Simulation summary

HSE06 run on TiSi2 (titanium disilicide) [P3212], Cr dopant on a Si site (CrSi), 1 in every 18 substituted finished: DOS near E_F (about ±0.4 eV) = 0.359 states/eV per atom
r²SCAN run on BaVF6 (11-20) [R-3m], 3.7 Å thick film finished: magnetic moment = 0.1 Bohr magnetons per atom
PET-OMAD-S (machine-learned potential) run on CuCdAlS3 [Cm] finished: atomic volume = 20 Å3/atom
GGA-PBEsol run on VPt12Pd3 [P4/mmm], Fe substituting for Pt (site 2 of 5), 8.33% Fe finished: lattice parameter a = 3.879 Å, cell length c = 15.51 Å, ⟨d⟩ from the doped site to its 12 NNs = 2.710 Å, change in average atomic volume = -1.054 %
LDA run on PdTl2 [I4/mcm], Cd substituting for Pd, 1 in 8 finished: DOS near E_F (about ±0.4 eV) = 0.441 states/eV per atom
LDA run on Y3Tl [R-3m], Sn dopant on a Tl site (SnTl), +0.75% (111) epitaxial strain, dopant fraction 1/9 finished: DOS near E_F (about ±0.4 eV) = 1.216 states/eV per atom
r²SCAN run on FeCo6Ni5 [Immm] finished: aggregate compressional wave velocity V_P = 5.859 km/s, speed of sound (shear waves, polycrystal) = 2.860 km/s, Debye temperature Θ_D from the average sound velocity = 433.3 K
r²SCAN run on HMnCl3, sheet finished: maximum local spin moment = 4.553 Bohr magnetons
GGA-PBEsol run on TlCoBiCl6 [P312], Br dopant on a Cl site (BrCl), 1 in every 18 substituted finished: total spin magnetic moment of the cell = 9 Bohr magnetons, maximum local spin moment = 2.479 Bohr magnetons
r²SCAN run on La5CoAu2 (100) [Pbam], 13.5 Å thick film finished: work function φ = 2.6 eV
r2SCAN+D3(BJ) run on RbAlS2 [Ama2], P dopant on a S site (PS) (5-fold site), 1 in every 16 substituted finished: total spin magnetic moment of the cell = 1 Bohr magnetons, maximum local spin moment = 0.445 Bohr magnetons
PET-MAD-S 1.6+D3(BJ) (machine-learned potential) run on LaOAt [P4/nmm] finished: atomic volume = 27 Å3/atom
SG4 run on TiMo8 (100) [C2/m], 6.0 Å thick film finished: DOS near E_F (about ±0.2 eV) = 1.063 states/eV per atom
HSE06 run on Sc2RhGa8 [Cmmm], Y dopant on a Sc site (YSc), 1 in every 6 substituted (remark: doubtful: it includes the strain energy of another functional's geometry) finished: energy of substitution = -0.1 eV
PBE0 run on Ge5Si [P21], Sn dopant on a Ge site (SnGe) (site 2 of 5), 1 in every 20 substituted finished: theoretical width of the largest electronic gap close to E_F = 1.088 eV, theoretical gap between the highest occupied and lowest unoccupied levels = 1.088 eV
r²SCAN run on Co3Pt4Cu (110) [P4/mmm], 3.8 Å thick film finished: DOS near E_F (about ±0.2 eV) = 0.890 states/eV per atom, spin polarisation near the Fermi level = -63.76 %, maximum local spin moment = 2.313 Bohr magnetons